Calculated properties

AuAg9In2 in Cmmm, +2.25% shear strain between [001] and [010]
functional: PBE
DOS within ~0.4 eV of EF: 0.297 states/eV per atom
strain energy per atom: 0.975 meV/atom
τ: 0.733 GPa